MnCrI<sub>4</sub> (P-1); r2SCAN+U; largest atomic magnetic moment: 4.62 μ_B; μ_0M_s: 0.00 T; FM stabilisation energy against the most favourable competing order: -1 meV per magnetic atom